{"compound": "lone bismuth (Bi) atom on free-standing monolayer h-BN with a six-atom vacancy cluster forming one ring", "method": "rev-vdW-DF2 on r2SCAN+rVV10 geometries", "remark": "the same calculation in r2SCAN+rVV10 missed its lab check", "−ΔE_ads at the most stable site, relative to the free atom [eV]": 4.75, "energy at the global minimum site vs. adatom on the pristine sheet [eV]": -4.57}
{"compound": "gaseous (tert-butyl)phosphine (PH2(tBu))", "system": "C atom (bonded to 3 C and P), isolated molecular species", "method": "RPBE ΔSCF on r2SCAN+rVV10 geometries", "carbon 1s ionisation energy referred to the vacuum level and calibrated against one measured line [eV]": 290.74, "ΔBE(C 1s) vs. gas-phase CH₄ (reference C bonded to 4 H) [eV]": -0.10}
{"compound": "α-cristobalite SiO2(101) with 4.9 single silanols per nm²", "system": "etch step (*O)3SiF + H2(g) → (*O)2SiHF + *OH (H2 breaking the Si-O back bond), 1.63 nm² cell", "method": "transition-state theory on HSE06-D3(BJ)//r2SCAN+rVV10 with a CCSD(T) cluster correction", "remark": "r2SCAN+rVV10 missed its lab check on barriers", "log10 of the rate of passage through the TS in s⁻¹ per free site from the gas-phase reactant at 1 Torr and 25 °C": -43.1, "log10 of the rate of passage through the TS in s⁻¹ per free site from the gas-phase reactant at 1 Torr and 250 °C": -23.0, "log10 of the rate of passage through the TS in s⁻¹ per free site from the gas-phase reactant at 1 Torr and 600 °C": -12.2}
{"compound": "an extra Al atom in amorphous Y2O3", "system": "charge +1, mean over cells", "method": "r2SCAN meta-GGA", "remark": "a learned potential made the glass; charge or spin leaves the guest in some cells", "Bader net charge q_B of Al at the initial site of the migration path [e]": 2.00, "M_tot (initial state of migration) [Bohr magnetons]": 0, "minimum Al–neighbour separation at the beginning of the migration path [Å]": 1.77, "elastic strain energy of the glass network at the start of migration [eV]": 4.95}
{"compound": "the gas-phase dissociative electron attachment e⁻ + Se(NEtMe)(OH) → Se(NEtMe) + OH⁻", "method": "B2GP-PLYP-D3(BJ)//ωB97X-D3(BJ)", "remark": "not checked against measurements", "thermochemical threshold at 0 K [eV]": 0.77}
{"compound": "Si0.5Ge0.5(100)-(2×1), with one H on each dimer atom", "system": "etch step (*Ge)(*GeH)(*Si)Si(OH) + H2O(g) + H2O(g) → (*Ge)(*GeH)Si(OH)2 + *SiH + H2O(g) (H2O breaking the Si-Si back bond, with a second H2O as the proton's relay), at the Si that starts bonded to O at 1.66, Si at 2.36, Ge at 2.41 and Ge at 2.47 Å, whose 2.36 Å bond breaks, 1.22 nm² cell", "method": "rev-vdW-DF2//r2SCAN+rVV10", "remark": "r2SCAN+rVV10 missed its lab check on barriers; one random arrangement of the alloy", "energy barrier from the adsorbed reactants to the transition state [eV]": 1.47, "transition-state energy relative to the separated reactants [eV]": 0.57, "reverse barrier height measured from the adsorbed product state [eV]": 1.36}
{"compound": "Ru₂Al₃", "space_group": "I4/mmm", "system": "W at the Ru position (WRu)", "method": "r2SCAN meta-GGA", "point-defect relaxation volume from a 245-site supercell calculation [Å³]": 5.6, "nearest defect atom–Ru distance [Å]": 2.46, "off-centre displacement of the W defect atom from its site [Å]": 0.32}
{"compound": "rutile MgF₂", "system": "Zr at the Mg position (ZrMg)", "method": "r2SCAN meta-GGA", "nearest-neighbour distance d_NN of Zr (neighbour: F), charge +1 [Å]": 2.07, "off-centre displacement of the Zr atom at charge +1 [Å]": 0.00, "nearest-neighbour distance d_NN of Zr (neighbour: F), charge 0 [Å]": 2.16, "off-centre displacement of the Zr atom at charge 0 [Å]": 0.00}
{"compound": "InP", "space_group": "F4̄3m", "system": "[211] tensile deformation with full transverse and shear relaxation", "method": "HSE06 on r2SCAN geometries", "remark": "on a coarse k-mesh that may miss the band edges", "E_g at σ_max(r2SCAN) [eV]": 0.27}
{"compound": "gas-phase reaction Hf(MeCp)2Me(OMe) + HF → Hf(MeCp)2MeF + MeOH", "method": "PBE0-D3(BJ)", "remark": "not checked against measurements; the reactants first form a complex; the barrier from the reactants' complex may be much higher", "ΔH‡ (298 K), one step, relative to separated reactants [kJ mol⁻¹]": -23.0, "S(TS) − ΣS(separated reactants) at 298 K and 1 bar, one step [J/(mol K)]": -162}
{"compound": "gas-phase dissociation AlHEt2 → AlHEt + C2H5", "method": "PBE0-D3(BJ)//ωB97X-D3(BJ)", "remark": "not checked against measurements", "bond dissociation energy at 0 K [eV]": 3.07}
{"compound": "gas-phase DI channel e⁻ + HN₃ → 2e⁻ + N₂H⁺ + N", "system": "parent molecule: hydrazoic acid", "method": "ωB97M-V//ωB97X-D3(BJ)", "thermochemical threshold at 0 K [eV]": 12.64}
{"compound": "amorphous 1:3:2 indium-gallium-zinc oxide", "system": "Ga atom (neighbours O at 1.83, 1.83 and 1.84 Å; H at 1.68 Å; nearest metal Ga at 2.93 Å; 1.68 Å from the defect) at an O vacancy holding one H (charge -1; as H on metal; the missing O was bonded to 1 In and 2 Ga; nearest metals Ga at 1.8 Å, Ga at 2.0 Å, Ga at 2.8 Å, In at 3.0 Å and Zn at 3.3 Å)", "method": "r2SCAN ΔSCF", "remark": "not checked against measurements; a learned potential made the glass; metals trap two of the electrons, and in HSE06 such forms are almost never as stable as charge +1; includes a lasting rearrangement of the glass; without the cell's charged background, about 0.2 eV higher per unit of positive charge", "Ga 2p core-level binding energy shift relative to the Ga average in the defect-free film [eV]": 0.10}
{"compound": "CHF₃ adsorbed on a bare TiN(100) slab", "system": "molecular adsorbate, areal density 0.86 nm⁻²", "method": "r2SCAN+rVV10", "remark": "the program warned about an electronic state", "Q_Bader(adsorbate), net [e]": -0.05, "change in work function on adsorption (ΔΦ) [eV]": -0.05}
{"compound": "ZnO with 8.33% cation-site Be doping in the layered-hexagonal (h-BN-type) phase, layers held planar", "system": "fully relaxed Zn₄₄Be₄O₄₈ supercell, one special quasi-random structure", "method": "r2SCAN meta-GGA", "remark": "not checked against measurements", "a [Å]": 3.342, "c lattice parameter [Å]": 4.556}
{"compound": "Mo", "space_group": "Im3̄m", "system": "fully relaxed (110)[11̄1] shear deformation", "method": "r2SCAN meta-GGA", "min. phonon freq. (17.5% shear strain, small-supercell q-points, excl. Γ acoustic modes, imaginary if < 0) [THz]": 3.01}
{"compound": "amorphous In-Ga-Zn oxide (In:Ga:Zn = 1:1:4)", "system": "O atom (bonded to 3 In and 1 Ga; 3.16 Å from the defect) at interstitial H (charge -1; as H on metal; nearest metals Ga at 1.6 Å, In at 2.2 Å, Zn at 2.5 Å, In at 3.4 Å and Ga at 3.5 Å)", "method": "r2SCAN meta-GGA", "remark": "such values missed their lab check; a learned potential made the glass; usually not the lowest form at this charge; includes a lasting rearrangement of the glass", "¹⁷O quadrupolar coupling constant C_Q [MHz]": 2.07, "quadrupolar asymmetry parameter η_Q": 0.82}
{"compound": "a-HfO₂ slab with 6.7 surface OH per nm²", "system": "reaction C4H9S* + H* → BuSH at a full inhibitor layer of butanethiol (bound by BuSH + OH* → C4H9S* + H2O; 3.3 per nm²), supercell area of 1.19 nm²", "method": "transition-state theory on r2SCAN+rVV10", "remark": "this method missed its lab check on layers' densities and losses; one patch of a glass that a learned potential made", "lg(r_net / s⁻¹) per site, competing pathways excluded, T = 150 °C": -8.3, "lg(r_net / s⁻¹) per site, competing pathways excluded, T = 250 °C": -3.2, "lg(r_net / s⁻¹) per site, competing pathways excluded, T = 350 °C": 0.2, "lg(r_net / s⁻¹) per site, competing pathways excluded, T = 450 °C": 2.6}
{"compound": "amorphous In-Ga-Zn oxide (In:Ga:Zn = 4:1:1)", "system": "O atom (bonded to 3 In; 3.81 Å from the defect) at interstitial H (charge +1; as a hydroxyl; nearest metals In at 2.4 Å, In at 2.8 Å, In at 2.8 Å, In at 2.9 Å and Ga at 3.0 Å)", "method": "HSE06 on r2SCAN geometries", "remark": "such values missed their lab check; a learned potential made the glass", "¹⁷O quadrupolar coupling constant C_Q [MHz]": 5.64}
{"compound": "the 180° domain wall on (10-10) in wurtzite Al0.630Sc0.370N", "system": "the zigzag inversion boundary IDB*, one random arrangement of 216 sites", "method": "r2SCAN+rVV10", "single-domain lattice constant a [Å]": 3.285, "c-axis lattice constant of the single-domain state [Å]": 4.975}
{"compound": "single Al atom adsorbed at an A-type, square-microfaceted step of Cu(111)", "method": "RPBE", "remark": "the same calculation in r2SCAN+rVV10 missed its lab check on barriers", "upper-terrace diffusion barrier (hopping) [eV]": 0.037, "E_a for hopping along the step foot [eV]": 0.314, "activation energy for hopping down over the step edge, starting at the upper edge [eV]": 0.401, "Ehrlich–Schwoebel barrier for hopping (step-descent saddle energy minus terrace saddle energy) [eV]": 0.347, "step-edge exchange barrier for downward transport, referenced to the adatom at the upper edge [eV]": 0.093, "excess energy of the exchange-descent transition state over the terrace-diffusion transition state [eV]": 0.039}
{"compound": "the gas-phase reaction Ga(NEt2)3 + H2S → Ga(NEt2)2(SH) + HNEt2", "method": "transition-state theory on r2SCAN-D4//PBE0-D3(BJ)", "remark": "not checked against measurements; the reactants first form a complex; the barrier from the reactants' complex may be much higher", "log10 of the pseudo-first-order rate coefficient (s⁻¹) at 200 °C under 100 Pa of the co-reactant": 3.1, "log10 of the pseudo-first-order rate coefficient (s⁻¹) at 300 °C under 100 Pa of the co-reactant": 2.8, "log10 of the pseudo-first-order rate coefficient (s⁻¹) at 400 °C under 100 Pa of the co-reactant": 2.7}
{"compound": "the gas-phase dissociative electron attachment e⁻ + SH(NEt2) → SH⁻ + NEt2", "method": "ωB97M-V//ωB97X-D3(BJ)", "remark": "not checked against measurements", "thermochemical threshold at 0 K [eV]": 0.24}
{"compound": "freestanding (111)-oriented monoclinic ZrO₂ (P21/c) thin film with a thickness of 5 cation layers", "system": "p(2×1) cell, clean slab", "method": "r2SCAN+rVV10", "remark": "not checked against measurements", "mean metal–ligand bond distance ⟨d⟩ in metal layer 1 numbered from the surface and averaged over the two faces [Å]": 2.115, "mean metal–ligand bond distance ⟨d⟩ in metal layer 2 numbered from the surface and averaged over the two faces [Å]": 2.139, "mean metal–ligand bond distance ⟨d⟩ in metal layer 3 numbered from the surface and averaged over the two faces [Å]": 2.140}
{"compound": "pair of neutral Cd and Ta atoms in vacuum", "system": "lowest state found, referenced to the free atoms", "method": "scalar-relativistic Hartree-Fock", "remark": "not checked against measurements", "interatomic potential at 0.9 Å [eV]": 417.8, "interatomic potential at 1 Å [eV]": 259.8}
{"compound": "4H-SiC", "space_group": "P63mc", "system": "B on Si's site next to a vacancy of Si, on the hexagonal site of Si and the hexagonal site of Si, net spin 1 μB at charge 0 and 0 μB at charge -1", "method": "HISS", "remark": "the same atoms are lower as another defect; may be a broken-symmetry spin state; the spin is unsure; from an extrapolated curve; such barriers missed their lab check, and real ones can be far lower", "classical barrier for electron capture at charge state 0 (configuration-coordinate diagram) [eV]": 0.35, "hole capture barrier E_b (classical, CCD, initial charge state q = -1) [eV]": 0.37}
{"compound": "W (110), bare", "system": "reaction [C5H7O2]* + Hf(NEtMe)4 → NEtMe* + [C5H7O2]Hf(NEtMe)3* (Hf(NEtMe)4 = tetrakis(ethylmethylamido)hafnium) at a full inhibitor layer of acetylacetone (enol) (bound by Hacac → C5H7O2* + ½ H2; 2.7 per nm²), supercell area of 1.48 nm²", "method": "optB88-vdW//r2SCAN+rVV10", "remark": "not checked against measurements; from a constrained structure, not a true saddle", "transition-state energy relative to the separated reactants [eV]": 4.04, "E_a from the adsorbed state [eV]": 5.13}
{"compound": "a-InGaZnO₄ (low density, 5.53 g/cc)", "system": "O atom (bonded to 2 In, 1 Ga and 1 Zn; 3.11 Å from the defect) at an O vacancy (charge +2; the missing O was bonded to 2 In and 2 Zn; nearest metals In at 2.0 Å, Zn at 2.5 Å, In at 2.6 Å, Zn at 3.1 Å and Zn at 3.3 Å)", "method": "r2SCAN meta-GGA", "remark": "such values missed their lab check; a learned potential made the glass; includes a lasting rearrangement of the glass", "¹⁷O quadrupolar coupling constant C_Q [MHz]": -3.26, "quadrupolar asymmetry parameter η_Q": 0.63}
{"compound": "gaseous TiCl(OMe)2", "system": "name: chlorodimethoxotitanium", "method": "ωB97M-V//ωB97X-D3(BJ)", "remark": "not checked against measurements; a ground state's spin is unsure", "AEA [eV]": 0.62, "vertical electron detachment energy of the anion [eV]": 1.07}
{"compound": "gaseous ZnH(SiMe3)", "system": "name: hydrido(trimethylsilyl)zinc", "method": "B2GP-PLYP-D3(BJ)//ωB97X-D3(BJ)", "remark": "not checked against measurements", "first vertical ionization energy [eV]": 8.53, "adiabatic ionisation energy [eV]": 7.92}
{"compound": "hcp Ru(0001) / 3 atomic planes of O-terminated rutile RuO2(100) / hcp Ru(0001) junction", "system": "bottom-to-top order, commensurate at 12:5:12 surface unit cells, ≤3% strain, close-packed directions aligned", "method": "r2SCAN + Landauer transport", "remark": "this method missed its lab check on sharp joins of pure metals; an idealized interface; a layer is distorted or partly rebuilt; may not be converged; a lower structure may exist", "ASR (area-specific resistance) [fΩ m²]": 1.06, "average electron reflection coefficient [%]": 64.5, "Landauer G/A [×10¹⁵ S/m²]": 0.6086}
{"compound": "pair of neutral S and I atoms in vacuum", "system": "b = 0 trajectory on the lowest electronic state found, as a function of relative translational energy", "method": "scalar-relativistic r2SCAN", "remark": "not checked against measurements", "classical turning point at 1 eV [Å]": 1.847, "classical turning point at 3 eV [Å]": 1.770, "classical turning point at 10 eV [Å]": 1.614, "classical turning point at 30 eV [Å]": 1.403, "classical turning point at 100 eV [Å]": 1.113, "classical turning point at 300 eV [Å]": 0.833}